Within LDA, Cd2GeO4 [I4/mmm] is found to have an E_onset (α = 10 μm⁻¹) of 2.563 eV, a reflectivity R(λ = 589 nm) of 19.07 %, a real part of the complex refractive index at 589 nm of 2.519, a 589 nm extinction coefficient of 0.261, a real part of the complex refractive index at 193 nm of 2.325 and a 193 nm extinction coefficient of 0.898.

MgTiH6 [R-3] was studied in WC, where its formation enthalpy equals 0.07 eV atom⁻¹.

Al6N2P3As [P3m1] (pressurized to 4 GPa) was studied in MACE-MPA-0+D3(BJ) (machine-learned potential), where its average volume per atom equals 16.4 Å^3/atom.

Within LDA (VWN), Sb2O3 [P21/m] (pressurized to 2 GPa) (remark: doubtful) is found to have a harmonic average of the effective mass of holes over crystal directions of 1.185 m_e.

Within vdW-DF2, chalcopyrite ZnGeP2 ((110) biaxial strain, ε = -1%) is found to have a harmonic average of the effective mass of holes over crystal directions of 0.116 m_e, a strain-induced change in total energy of 2.249 meV atom⁻¹ and an avg. in-plane stress (+ = tension) of -1.412 GPa. Measurements on unstrained ZnGeP2 (chalcopyrite, I-42d) find a hole mass of 0.5 m_e.

GaBNP [Cmm2] was studied in rVV10, where its electron effective mass equals 0.41 m_e.

Within optB88-vdW, InSb2Se4 [Cm] (atomic ordering with Cm symmetry) is found to have a theoretical E_gap of 0.00 eV.

Li2Ta2SeTe3 [P3m1] was studied in MACE-MPA-0 (machine-learned potential), where its compression modulus equals 56 GPa.

Within GGA-PBEsol, TaFeGa5 [P4/mmm] ((001) biaxial strain, ε = -0.75%) is found to have a strain-induced change in total energy of 0.952 meV atom⁻¹ and an avg. in-plane stress (+ = tension) of -1.389 GPa.

Within GGA-PBEsol, FrAgCu2S2 [C2/m] (C2/m-ordered, unlike-pair fraction 33%) is found to have a total energy minus that of the C2/m configuration in which 67% of pairs are unlike of 8.562 meV atom⁻¹.

Rb2InH5 [P4/mmm] (on the lattice of K2InH5) was studied in GGA-PBEsol, where its mean NN distance equals 2.158 angstrom and its average of the 10 shortest interatomic distances from the Rb site equals 2.891 angstrom.

NaLaZr2O6 [R3] (on the lattice of NaLaTi2O6) was studied in HSE06+BSE (remark: doubtful), where its electron–hole binding energy of the lowest direct excitonic state equals 0.695 eV, its lowest bright exciton energy equals 5.355 eV and its refractive index at 589 nm including excitonic effects equals 2.144.

Mn2VO5 [C2/c] was studied in PBE+U, where its magnetic moment per atom equals 1.12 μ_B/atom.

scheelite CaWO4 was studied in optB88-vdW, where its theoretical direct band gap equals 4.070 eV.

Within HSE, Mn3Si [Pm-3n] (pressurized to 8 GPa) (remark: doubtful: the cell isn't fully relaxed) is found to have a theoretical E_gap of 0.00 eV. Experiment gives Mn3Si (Fm-3m) at ambient pressure a band gap of 0 eV (metallic, no gap).

Within r²SCAN, BAlPSb [I212121] is found to have a harmonic average of the effective mass of holes over crystal directions of 0.254 m_e and a total energy with respect to the P-4m2-ordered phase of -27.26 meV atom⁻¹.